The recoil ejection of Br from the surface of initially clean Al(110) surface with Br at a coverage of 17.8 × 10¹⁴ cm⁻² (5.424 eV Br recoil perpendicular to and away from the surface, outermost site, 1 Br–Al surface bond, cell area 0.90 nm², 0 K, one run) was studied in r²SCAN molecular dynamics, where its potential energy gain after 15.4 fs equals 0.57 eV, its potential energy gain after 32.02 fs equals 1.35 eV, its potential energy gain after 47.72 fs equals 2.02 eV, its potential energy gain after 69.84 fs equals 2.70 eV, its potential energy gain after 99.27 fs equals 2.73 eV and its potential energy gain after 141.59 fs equals 2.55 eV.
Within G0W0@ωB97X-D3(BJ)//ωB97X-D3(BJ), gaseous Si(nPr)Cl3 (name: trichloro(propyl)silane) is found to have an ionisation energy of occupied level 1, counted from the highest, degenerate levels grouped of 11.3 eV, an ionisation energy of occupied level 2, counted from the highest, degenerate levels grouped of 11.7 eV, an ionisation energy of occupied level 3, counted from the highest, degenerate levels grouped of 12.1 eV, an ionisation energy of occupied level 4, counted from the highest, degenerate levels grouped of 12.5 eV, an ionisation energy of occupied level 5, counted from the highest, degenerate levels grouped of 12.6 eV and an ionisation energy of occupied level 6, counted from the highest, degenerate levels grouped of 12.9 eV.
Interstitial F in Nb2N (P-31m) (most stable site, F next to 4 Nb and 3 N, F taken from F2 gas) was studied in DFT (r2SCAN) (remark: not checked against measurements), where its dissolution energy neglecting zero-point vibrations equals -0.87 eV and its solution energy E_sol including zero-point energy equals -0.81 eV.
Within optB86b-vdW on r²SCAN geometries, interstitial Mn (Mnᵢ) diffusion in zirconium (P6₃/mmc, hexagonal) (remark: not checked against measurements; activation energies built on it missed their lab check) is found to have a diffusion barrier along [001] of 0.34 eV and a migration barrier in all three dimensions of 0.34 eV.
An O atom (bonded to 4 In; 3.95 Å from the defect) at interstitial H (charge -1; as H on metal; nearest metals In at 1.8 Å, In at 1.9 Å, In at 3.0 Å, In at 3.1 Å and In at 3.1 Å) in In-Ga-O in the amorphous phase (In:Ga at. ratio 3:1) was studied in LAK on r²SCAN geometries (remark: such values missed their lab check; a learned potential made the glass; usually not the lowest form at this charge), where its C_Q(¹⁷O) equals -1.26 MHz.
Within DFT (r2SCAN), oxygen interstitial (O_i) in a-In-Ga-Zn-O with In:Ga:Zn = 3:1:2 (site hosting a peroxo group at defect charge 0, one O neighboring Zn at 1.93 Å and In at 2.44 Å, its partner three In at 2.27, 2.31 and 2.32 Å, Fermi level at the bottom of the conduction band, with respect to 1/2 O₂) (remark: a learned potential made the glass; not checked against measurements, and a related check on crystals missed; one site in one model) is found to have a formation energy at charge 0 of 0.90 eV.
the reaction Ti(CH3)Cp2* → Ti(CH3)(Cp)* + (Cp)* on Si/Ti-terminated Ti5Si3(0001) was studied in harmonic transition-state theory on RPBE//rev-vdW-DF2 (remark: the program warned about an electronic state; an earlier saddle may be higher), where its lg(k_rev/s⁻¹) at 300 °C, site-normalised, unit coverages equals 5.0.
Within LAK on r²SCAN geometries, a Zn atom (with a share of the trapped electrons; neighbours O at 1.90 and 2.05 Å; nearest metal Zn at 2.39 Å; 1.72 Å from the defect) at an O vacancy (charge 0; the missing O was bonded to 1 In and 3 Zn; nearest metals Zn at 1.7 Å, Zn at 1.8 Å, In at 2.2 Å, Zn at 2.7 Å and In at 3.0 Å) in In-Zn-O in the amorphous phase (In:Zn at. ratio 1:2) (remark: such values missed their lab check; a learned potential made the glass; it may ionize in a larger cell; includes a lasting rearrangement of the glass) is found to have a ⁶⁷Zn C_Q of 39.6 MHz and an asymmetry parameter of the nuclear quadrupole interaction of 0.83.
Within rev-vdW-DF2, an ordered monolayer of the thiol C12H23F3S (R-SH → RS* + ½ H2, R = 12,12,12-trifluorododecyl) on clean Rh(111) single-crystal surface (4.6 × 10¹⁴ molecules/cm², 2 per cell) (remark: not checked against measurements) is found to have a monolayer formation energy per molecule from the uncoated substrate and the vapor (negative values favorable) of -2.92 eV, a reaction energy per unit area relative to the uncoated surface and gas-phase molecules (negative = favorable) of -13.4 eV/nm² and a work function of the bare surface of 5.46 eV.
Within DFT (r2SCAN), a Ga atom (bonded to 6 O; to 5 O without the defect; 2.45 Å from the defect) at an O vacancy holding two H (charge +2; as one H on metal and a hydroxyl; the missing O was bonded to 2 In and 1 Ga; nearest metals Ga at 1.7 Å, In at 2.3 Å, In at 2.9 Å, In at 3.3 Å and Zn at 3.4 Å) in amorphous InGaZnO_x (In/Ga/Zn molar ratio 3/1/1) (remark: not checked against measurements; a learned potential made the glass; includes a lasting rearrangement of the glass; without the cell's charged background, about 0.2 eV higher per unit of positive charge; with the core hole its sign may differ) is found to have an initial-state chemical shift of the Ga 1s binding energy from its mean in the defect-free film of 0.30 eV and an initial-state Ga 1s core-level shift (CLS) from the same atom's binding energy in the pristine structure of 0.28 eV.
Within DFT (PBEsol), the band of the O-H stretch of OH bonded to three Mo (one mode per cell) at the reacting site after the step H2O → OH* + H* (H2O dissociates at a bond to H) on Mo(110) covered by half a monolayer of O in 3-fold hollow sites with (2×1) periodicity (cell area 1.1 nm²) (remark: such values missed their lab check in r2SCAN+rVV10; the product may have lower forms) is found to have a ν̃_harm of 3572 cm^-1.
Sr substituting for Be in wurtzite beryllium monoxide (Δμi = 0 for all elements, relative to the elemental phases) was studied in hybrid DFT (HSE06) (remark: not checked against measurements), where its defect formation energy E^f for a mid-gap Fermi level equals 5.60 eV, its q minimizing the formation energy E_f(q) at EF = Eg/2 above the VBM equals 0.00 e, its defect formation energy at the valence band maximum (q = +1) equals 5.03 eV, its defect formation energy at the valence band maximum (q = 0) equals 5.60 eV and its defect formation energy at the valence band maximum (q = -2) equals 23.36 eV.
The ligand transfer F* + NbCl5 → Cl* + NbFCl4, which hands Cl to a top Ga atom (originally bonded to 5 F) on 5-coordinated surface site of GaF₃ (01-12) (2.01 nm² surface cell) was studied in RPBE//r²SCAN+rVV10 (remark: not checked against measurements; the ligand ends on another atom), where its energy change from the most tightly bound state found to the separated products equals 0.24 eV.
The etch step *Ga + *SbH2 + HCl(g) → *Ga-Cl + SbH3(g) (HCl turning SbH2 into SbH3; once the site has reacted with 2 HCl) on bare GaSb(110) slab (1.58 nm² surface cell) was studied in rev-vdW-DF2//r²SCAN+rVV10 (remark: not checked against measurements; a better way to the gas may need less; a higher saddle may lie on the way; the saddle covers only a later part of the step), where its overall energy barrier (largest increase from any state to a subsequent one, including desorption) equals 1.12 eV.
a free-standing (001) film of 6 cation layers cut from tetragonal (P42/nmc) HfO2 (indexed on a 3.6 × 3.6 × 5.2 Å cell, at +3% biaxial strain, bare) was studied in HSE06 on r²SCAN+rVV10 geometries (remark: not checked against measurements; it may have no barrier to the lower form; only metastable), where its surface energy γ (mean of both faces, relative to the equally strained crystal) equals 1.0 J/m^2, its energy relative to the unstrained bulk monoclinic (P21/c) phase equals 544.3 meV per cation and its absolute value of the vacuum-level discontinuity across the film equals 0.00 eV.
A Cl atom (bonded to In; one of 3 alike) of intact adsorbed InCl3 on α-quartz SiO2(0001) with 9.7 geminal silanols per nm² (coverage 0.70 per nm²) was studied in r²SCAN ΔSCF on r²SCAN+rVV10 geometries (remark: its lab check passed, but had no case like this), where its BE(Cl 2p3/2) relative to E_vac of the surface prior to adsorption (single-line experimental calibration) equals 204.54 eV.
Within LAK ΔSCF on r²SCAN geometries, a hydroxyl's O at an O vacancy holding two H (charge +2) in amorphous In-Ga oxide (In:Ga = 2:1) (remark: a learned potential made the glass; without the cell's charged background, about 0.2 eV higher per unit of positive charge; some sites include a lasting rearrangement of the glass) is found to have an average O 1s binding energy shift of 8 sites with respect to the O average in the defect-free film of 1.69 eV, an O 1s core-level shift (CLS) from the mean O 1s BE of the defect-free film, minimum across 8 sites of 1.19 eV and an O 1s core-level shift (CLS) from the mean O 1s BE of the defect-free film, maximum across 8 sites of 2.42 eV.
Ni (Fm-3m) was studied in RPBE on rescaled PBEsol geometries (remark: not checked against measurements), where its bulk ballistic G/A along [110] (T = 300 K) equals 1.74 ×10¹⁵ S/m².
Within BEEF-vdW on rescaled rev-vdW-DF2 geometries, Sc in place of one Rh atom 2.3 Å below the Al/Rh-terminated RhAl(110) surface (remark: the same calculation in rev-vdW-DF2 missed its lab check on pure metals) is found to have a reaction energy ΔE for host + Sc(s) → Sc-substituted host + Rh(s) of 1.40 eV and a segregation energy relative to the equivalent site 4.3 Å below the surface (negative if this site is favored) of -0.90 eV.
Within rev-vdW-DF2, atomically adsorbed bromine on C-covered Al₃Ta(110) (Al-terminated, initial C coverage 8.6 per nm²) (surface cell area 1.4 nm²) (remark: the surface itself rearranges; the layer rearranges into a lower form than its reference; the layer has a lower arrangement that the search missed; may include a further rebuilding of the surface) is found to have a minimum adsorbate–surface Br–Al distance of 2.46 Å.
Within PBEsol on HSE06 geometries, Ag on C's site in C (Fd-3m) (charge -2, spin 1/2, about Cs symmetry, nucleus: Ag with 12 C at 1.90 to 2.59 Å, part of the defect, 1.91 Å from the atom with the most spin) (remark: transition-metal guests' couplings missed their lab check; the orbital term is left out, and may be large) is found to have a (A∥ − A_iso)/2 for ¹⁰⁷Ag of -33.4 MHz.
Within hybrid DFT (HSE06), Fe substituting for Mo in 2H-moly disulfide (remark: less sure for a partly filled d or f shell; a charge may not be stable; this method missed its lab check) is found to have an E_CBM - E(−1/0) of 0.62 eV and an E_CBM - E(−2/−1) of 0.50 eV.
Within r²SCAN+rVV10, perovskite BaZrO₃ with 1 Bi_Ba and 1 Na_Ba substitutions in 8 formula units (configuration: lowest-energy found, stress: none, space group: Pm) (remark: not checked against measurements) is found to have an effective number of nearest neighbors around Na of 7.3, a maximum Na displacement from the ideal position of 0.45 Å, an average bond length at the Bi sites of 2.348 Å, a shortest Bi–ligand distance of 2.309 Å, an effective number of nearest neighbors around Bi of 5 and a maximum Bi displacement from the ideal position of 0.71 Å.
Within DFT (r2SCAN), a Zn atom (bonded to 4 O; 3.20 Å from the defect) at an O vacancy with one H 2.2 Å away (charge -1; as H on metal; the missing O was bonded to 2 Ga and 2 Zn; the metals nearest to the vacant site are Ga at 1.4 Å, Ga at 1.6 Å, Zn at 2.1 Å, Zn at 2.6 Å and Zn at 2.7 Å) in Ga-Zn-O in the amorphous phase (Ga:Zn at. ratio 1:1) (remark: not checked against measurements; a learned potential made the glass; metals trap two of the electrons; without the cell's charged background, about 0.2 eV higher per unit of positive charge; with the core hole its sign may differ) is found to have an initial-state chemical shift of the Zn 1s binding energy from its mean in the defect-free film of -0.53 eV and an initial-state Zn 1s core-level shift (CLS) from the same atom's binding energy in the pristine structure of 0.21 eV.